magnesium zinc oxide Mg2ZnO3 in #187, +1% (0001) biaxial strain by PBEsol => theoretical E_gap 1.75 eV
zirconium tin oxide ZrSn3O8 in #47 by r2SCAN => Hill-averaged shear modulus G_H 97.64 GPa, Young's modulus (Voigt–Reuss–Hill average) 253.3 GPa, Voigt-Reuss-Hill Poisson ratio ν_VRH 0.297, polycrystalline longitudinal sound velocity 7.244 km s⁻¹, transverse acoustic velocity v_T in polycrystalline form 3.893 km s⁻¹
Sc2AsPSe6Te2 in #1 by PBEsol => V/N 27.0 A^3/atom
Mg2SnSiAs4 in #82 by PBEsol (remark: doubtful) => direction-averaged optical dielectric constant 11.05, orientation-averaged phonon thermal conductivity at room temperature 8.689 W/m·K, κ_L perpendicular to c at room temperature 8.766 W/m·K, c-axis κ_lat at room temperature 8.536 W/m·K, direction-averaged lattice contribution to the thermal conductivity at room temperature with every element isotopically pure 8.807 W/m·K, n_avg (long-wavelength limit, mean over directions) 3.325
MgSbSeSI in #12 by r2SCAN => highest phonon frequency at q = 0 for the cell used in the calculation 287.5 1/cm, mixing energy relative to MgSbSe2I and MgSbS2I in the C2/m structure 2.354 meV atom⁻¹
Lu2BiAsO8 in #5 by r²SCAN+rVV10 => theoretical minimum direct band gap 1.948 eV
YRuGa5 in P4/mmm by HSE06 (remark: without LO-TO splitting) => highest Γ-point phonon frequency 259 1/cm
SnSi2 in C2/m by GFN1-xTB (tight binding) => V/N 24.9 A^3/atom
Mg2NbPd3 in P4/mmm by MACE-MPA-0 (machine-learned potential) => V/N 16.2 A^3/atom
Co2AuCu intermetallic in #123 by r²SCAN+SOC => theoretical E_gap 0.00 eV
BiSb3S4Te2 in #8 by rVV10 => V/N 28.4 A^3/atom
GaAl3P3Sb in #156 by MS2 => harmonic mean of the directional hole effective masses 0.296 m_0
lithium barium silver arsenide LiBa2AgAs2 in #187 by revM06 => theoretical E_gap 2.38 eV
TiAl3 intermetallic in #47 by r2SCAN (remark: doubtful) => mean Fermi velocity ⟨v_F⟩ 4.173 10⁵ m/s
indium gold antimonide InAu2Sb in #166 by BEEF-vdW => formation energy per atom -0.07 eV/atom
BaAu in P63/mmc by optB88-vdW => formation energy per atom -0.63 eV/atom